Simulation summary

rev-vdW-DF2 predicts that the ring species cyclo[C(CH2CH3)(SiI2)CHCHCHCH] adsorbed on Si-terminated IrSi(011), axes ordered b < a < c (remark: this method missed its lab check) has a formation energy relative to CH4(g), SiH4(g), HI(g) and H2(g) of 2.23 eV.